crystal  system  theory  remark  result
Si₃H₈ adsorbed on Co/Si-terminated CoSi(100) precovered with 1.9 ethylcyclopentadienyl groups per square nanometre  cell cross-section 1.56 nm^2  rev-vdW-DF2  it may split as it lands  shortest Si–Co bond length between adsorbate and surface 2.25 Å; shortest H–Co bond length between adsorbate and surface 1.51 Å; shortest adsorbate-surface Si-Si bond length 2.39 Å; max. Si-H bond length (adsorbate) 1.88 Å; max. Si-Si bond length (adsorbate) 2.65 Å
adsorbed SiF₃ on Co/Si-terminated CoSi₂(110)  -  rev-vdW-DF2  -  shortest Si–Co bond length between adsorbate and surface 2.25 Å; max. F-Si bond length (adsorbate) 1.62 Å